With HSE06, we obtain for Ca₂LaScCu₂Se₆ (space group Pm) ((1,1) superlattice) a mean nearest-neighbour (NN) distance of scandium for a coordination number of 6 of 2.759 Å and a mean nearest-neighbour (NN) distance of lanthanum for a coordination number of 6 of 2.956 Å.